At the r2SCAN+rVV10 level, the HfSe3 (010) surface (Cmcm, #63) (2 Se termination above Hf) shows a surface energy per unit area of 0.15 J/m^2.
At the r²SCAN level, the TiW7 (110) surface (Im-3m, #229) (TiW3 termination above 4 W) shows a WF of 4.75 eV.